the reaction Ir(EtCp)(cod)* → Ir(EtCp)* + cod* on Ir(211) precovered with 7.7 CO per nm² (1.82 nm² cell, cod: 1,5-cyclooctadiene) was studied in r2SCAN+rVV10//rev-vdW-DF2 (remark: the same calculation in rev-vdW-DF2 missed its lab check on clean surfaces' barriers; the path may rise further; only an estimate, as no saddle converged), where its forward activation barrier from the adsorbed reactant equals 3.56 eV and its apparent activation barrier, referenced to the gas-phase reactant equals 1.24 eV.
the reaction MoO2(acac)2* → MoO(acac)2* + O* on Mo(110) precovered with 4.6 NH per nm² (1.75 nm² cell, acac: acetylacetonate) was studied in rev-vdW-DF2 (remark: this method missed its lab check on clean surfaces' barriers; the barrier may be too high, as the path starts above the reactants' lowest state; the layer rearranges into a higher form than its reference, and a lower one may exist), where its forward activation barrier from the adsorbed reactant equals 0.57 eV and its apparent activation barrier, referenced to the gas-phase reactant equals -4.92 eV.
CH3CH(CH3)OH* → CH3C(CH3)OH* + H* on acac-precovered Ru(0001) (2.5 acac/nm²) (1.59 nm² cell, acac: acetylacetonate) was studied in r2SCAN+rVV10//rev-vdW-DF2 (remark: the same calculation in rev-vdW-DF2 missed its lab check on clean surfaces' barriers; the barrier may be too high, as the path starts above the reactants' lowest state), where its forward activation barrier from the adsorbed reactant equals 1.38 eV and its apparent activation barrier, referenced to the gas-phase reactant equals 0.50 eV.
the reaction CH3CH2OH* → CH2CH2OH* + H* on Rh(111) precovered with 1.9 (EtCp) per nm² (1.57 nm² cell) was studied in r2SCAN+rVV10//rev-vdW-DF2 (remark: the same calculation in rev-vdW-DF2 missed its lab check on clean surfaces' barriers; the slab's lower magnetic state isn't used), where its forward activation barrier from the adsorbed reactant equals 0.67 eV and its reverse barrier height, Eb,rev, from products at infinite separation on the surface equals 0.83 eV.